Calculated properties

Task: estimate the PBE result for the (110) face of zincblende indium arsenide (F$\bar{4}$3m, no. 216) (10.9 Å thin film).
Answer: electron affinity (EA) 4.28 eV
Experiment gives the (110) surface of InAs (F-43m) an electron affinity of 4.9 eV (single crystal, (110) face, photoelectric threshold minus gap).